Within rev-vdW-DF2, RhCp(CO) adsorbed on Rh(100) (remark: a ligand is bound by another atom than usual; an adsorbate's ring lies on the surface, and has nearly left its metal) is found to have a nearest-neighbour distance from adsorbate Rh to surface Rh of 2.50 Å, a minimum adsorbate–surface C–Rh distance of 2.00 Å, an adsorbate Rh–C bond length of 2.04 Å, a longest C–C bond in the adsorbed species of 1.48 Å, an adsorbate Rh–O bond length of 2.24 Å and an adsorbate C–O bond length of 1.23 Å.